Simulation summary

According to r2SCAN+U, FeMnF5 in C2/c has a hole effective mass along a* of 0.76 m_0, an effective mass of holes in the b direction of 3.8 m_0 and a hole effective mass along c of 6.4 m_0.

At the r2SCAN+rVV10 level, CaAtBr in C2/m shows a theoretical band gap of 3.98 eV.

According to r2SCAN, Rh4Zn3Si in R-3m has a density of electronic states at ε_F of 0.28 per eV per atom.

At the r2SCAN level, Ra2MgRuO6 in Fm-3m shows a mean Ra Bader volume of 23.2 Å^3, a mean Mg Bader volume of 4.9 Å^3, a mean Ru Bader volume of 9.3 Å^3 and a mean O Bader volume of 12.7 Å^3.

According to r2SCAN+rVV10, C22H23ClN2O3 in P1 has an elastic stiffness C11 of 22.0 GPa, an elastic stiffness C12 of 4.2 GPa, an elastic stiffness C13 of 7.4 GPa, an elastic stiffness C22 of 24.8 GPa, an elastic stiffness C23 of 9.4 GPa and an elastic stiffness C33 of 25.6 GPa.

At the r2SCAN+rVV10 level, Bi3Ba2Sb2 in C2/m shows a DOS at E_F with SOC of 0.42 per eV per atom.

According to r2SCAN+rVV10, C2H7N7O in P2_1/c has a ΔE_f of -0.26 eV atom⁻¹.

At the r2SCAN level, Al2ScCON in R-3m shows a rate of change of the band gap with pressure of 14.1 meV/GPa, a theoretical band-gap deformation potential dE_g/d ln V of -2.69 eV, a theoretical V(∂E_g^dir/∂V) of -4.05 eV and a hydrostatic bulk modulus of 191 GPa.

At the r2SCAN level, ZrP2O7 in P21/c shows a ΔE_f of -2.86 eV atom⁻¹.

At the r2SCAN+rVV10 level, FrPt2Te3 in R-3m shows a cell volume per atom of 33.2 Å³ per atom.

According to r2SCAN+rVV10, Na3Sr3GaP4 in P63mc has a mean Na Bader volume of 11.2 Å^3, a mean Sr Bader volume of 19.8 Å^3, a mean Ga Bader volume of 14.5 Å^3 and a mean P Bader volume of 42.3 Å^3.

According to r2SCAN, InTi2Hf3 in Cmmm has a mean Hf Bader volume of 21.7 Å^3, a mean Ti Bader volume of 15.7 Å^3 and a mean In Bader volume of 27.4 Å^3.